r2SCAN+rVV10 predicts that orthorhombic MnLaFrSe3 (Cmcm) has a nearest neighbours (Mn–Se) of 2.49 Å, a nearest neighbours (La–Se) of 3.00 Å and a nearest neighbours (Fr–Se) of 3.72 Å.

r²SCAN predicts that tetragonal CoSmSi (P4/nmm) has a nearest neighbours (Co–Si) of 2.34 Å and a nearest neighbours (Sm–Co) of 2.92 Å.

r²SCAN predicts that orthorhombic ZnAu3Mg2Y3 (Amm2) has a nearest neighbours (Mg–Au) of 2.73 Å, a nearest neighbours (Au–Zn) of 2.74 Å and a nearest neighbours (Y–Au) of 3.01 Å.

r²SCAN predicts that Mg3Au2In (P4/mmm) has a nearest neighbours (Mg–Au) of 2.81 Å and a nearest neighbours (Mg–In) of 3.17 Å.

r2SCAN+rVV10 predicts that monoclinic ThAu2Cs2Se4 (C2/m) has a nearest neighbours (Au–Se) of 2.58 Å, a nearest neighbours (Th–Se) of 2.97 Å and a nearest neighbours (Cs–Se) of 3.54 Å.

r2SCAN+rVV10 predicts that K2Tl2PbCl6 (C2/m) has a nearest neighbours (Pb–Cl) of 2.90 Å, a nearest neighbours (K–Cl) of 3.08 Å and a nearest neighbours (Tl–Cl) of 3.17 Å.

r²SCAN gives orthorhombic CuGdRaS3 (Cmcm) a nearest neighbours (Cu–S) of 2.33 Å, a nearest neighbours (Gd–S) of 2.73 Å and a nearest neighbours (Ra–S) of 3.23 Å.

r2SCAN+rVV10 gives AuVTe4 (P2/m) a nearest neighbours (Au–Te) of 2.68 Å and a nearest neighbours (V–Te) of 2.77 Å.

r²SCAN gives tetragonal Pt3MnLa2Sb4 (P-4m2) a nearest neighbours (Pt–Sb) of 2.62 Å, a nearest neighbours (Mn–Sb) of 2.72 Å and a nearest neighbours (La–Sb) of 3.50 Å.

r2SCAN+rVV10 predicts that monoclinic TmHoRb2S4 (P2/m) has a nearest neighbours (Tm–S) of 2.72 Å, a nearest neighbours (Ho–S) of 2.74 Å and a nearest neighbours (Rb–S) of 3.28 Å.

r2SCAN+U gives monoclinic ZnCr2Se4O12 (Pc) a nearest neighbours (Se–O) of 1.66 Å, a nearest neighbours (Cr–O) of 1.95 Å and a nearest neighbours (Zn–O) of 1.98 Å.

r2SCAN+U predicts that trigonal IrNiF6 (P-31c) has a nearest neighbours (Ir–F) of 1.95 Å and a nearest neighbours (Ni–F) of 2.00 Å.

r²SCAN predicts that ZrH2S (R3m) has a nearest neighbours (Zr–H) of 2.02 Å, a nearest neighbours (H–H) of 2.05 Å and a nearest neighbours (H–S) of 2.47 Å.

r²SCAN gives orthorhombic Zn10MgCa (Pmmm) a nearest neighbours (Zn–Zn) of 2.53 Å, a nearest neighbours (Mg–Zn) of 2.89 Å and a nearest neighbours (Ca–Zn) of 3.07 Å.

r2SCAN+rVV10 gives monoclinic TaRaCsS4 (P21/m) a nearest neighbours (Ta–S) of 2.26 Å, a nearest neighbours (Ra–S) of 3.25 Å and a nearest neighbours (Cs–S) of 3.57 Å.

r²SCAN predicts that Y4NiZn3 (P4/mmm) has a nearest neighbours (Y–Ni) of 2.96 Å and a nearest neighbours (Y–Zn) of 3.06 Å.

r2SCAN+rVV10 predicts that monoclinic YTl4Cl7 (C2/m) has a nearest neighbours (Y–Cl) of 2.61 Å and a nearest neighbours (Tl–Cl) of 2.81 Å.

r²SCAN predicts that hexagonal GaMnGd3S7 (P63) has a nearest neighbours (Ga–S) of 2.25 Å, a nearest neighbours (Mn–S) of 2.50 Å and a nearest neighbours (Gd–S) of 2.78 Å.

r²SCAN predicts that tetragonal Np2Ba3N6 (I4/mmm) has a nearest neighbours (Np–N) of 1.98 Å and a nearest neighbours (Ba–N) of 2.82 Å.

r2SCAN+rVV10 gives triclinic C8H7CoN3OS2 (P-1) a nearest neighbours (C–H) of 1.08 Å, a nearest neighbours (C–N) of 1.17 Å, a nearest neighbours (O–N) of 1.34 Å, a nearest neighbours (C–C) of 1.38 Å, a nearest neighbours (C–S) of 1.63 Å and a nearest neighbours (Co–N) of 1.99 Å.

r²SCAN gives cubic Al4YSr (F-43m) a nearest neighbours (Al–Al) of 2.83 Å, a nearest neighbours (Y–Al) of 3.33 Å and a nearest neighbours (Sr–Al) of 3.34 Å.

r²SCAN gives Mn4Co5Zn (P4/mmm) a nearest neighbours (Mn–Co) of 2.44 Å and a nearest neighbours (Co–Zn) of 2.48 Å.

r²SCAN predicts that BiPtF7 (P21/c) has a nearest neighbours (Pt–F) of 1.93 Å and a nearest neighbours (Bi–F) of 2.21 Å.

r²SCAN predicts that orthorhombic Sn2NiAc (Cmcm) has a nearest neighbours (Ni–Sn) of 2.53 Å and a nearest neighbours (Ac–Sn) of 3.48 Å.